Calculated properties

| crystal | space group | observed | theory | static relative permittivity |
|---|---|---|---|---|
| Ba3CaSb2O9 | C2/c | - | DFT-r2SCAN | 19.2 |
| uklonskovite (NaMg(SO4)F·2H2O) | - | - | DFT-r2SCAN | 5.9 |
| BaSnF4 | P4/nmm | - | r²SCAN and r²SCAN+rVV10 | 24.6 |
| Ga7AlP8 | F-43m | - | DFT-r2SCAN | 11.2 |
| BaMg2P2 | P-3m1 | - | r²SCAN and r²SCAN+rVV10 | 14.0 |
| Ba4IrO6 | R-3c | - | r²SCAN and HSE06 | 18.3 |
| CuPt-ordered In2AsP | R3m | - | r²SCAN and r²SCAN+rVV10 | 14.0 |
| GdTa3O9 | C2/m | - | r²SCAN and PBEsol | 42.5 |
| Ba2CaAl2P4 | C2/m | - | r²SCAN and r²SCAN+rVV10 | 16.1 |
| Ag2CuMnO4 | P2/m | - | r²SCAN+U and HSE06 | 11.2 |
| LaAgO3 | Pbcm | - | DFT-r2SCAN | 14.4 |
| Cs5SiP3 | Pnma | - | r²SCAN and r²SCAN+rVV10 | 11.5 |
| SrLaAgTe2Se | Cmcm | - | r²SCAN and r²SCAN+rVV10 | 15.4 |
| AlWO4 | C2/m | - | r²SCAN+U | 20.2 |
| iridarsenite (IrAs2) | P21/c | - | DFT-r2SCAN | 24.5 |
| Sr2BiIn3O8 | R3m | - | DFT-r2SCAN | 10.2 |
| Ag4Bi2O5 | Pnna | - | DFT-r2SCAN | 15.1 |
| Rb3VF6 | C2/m | - | r²SCAN+U and HSE06 | 6.2 |
| Ca2AgF6 | P-1 | - | r²SCAN and HSE06 | 7.3 |
| Sr5Ag2O8 | I4/mmm | - | DFT-r2SCAN | 13.5 |
| Cd4Be3Si3O12Te | P-43n | - | DFT-r2SCAN | 8.0 |
| Ru2As3P | Pm | - | DFT-r2SCAN | 31.1 |
| BaCa2As2 | P-3m1 | - | r²SCAN and r²SCAN+rVV10 | 13.5 |
| Be2SnSiAs4 | I-4 | - | DFT-r2SCAN | 12.1 |
| Ba3Lu4O9 | R3 | - | DFT-r2SCAN | 27.9 |
| LaCu3Fe4O12 | Im-3 | - | r²SCAN+U and HSE06 | 20.5 |
| IrPS | P213 | - | DFT-r2SCAN | 15.6 |
| MgSnAsP | I212121 | - | r²SCAN and r²SCAN+rVV10 | 11.3 |
| Ag3NbSe2S2 | Cmm2 | - | r²SCAN and r²SCAN+rVV10 | 5.6 |
| Rb2Nb6VCl18 | R-3 | - | r²SCAN+U and HSE06 | 7.3 |
| cubic Mg2Si | - | static permittivity 18.8 | DFT-r2SCAN | 19.7 |
| InTaO4 | I41md | - | DFT-r2SCAN | 37.6 |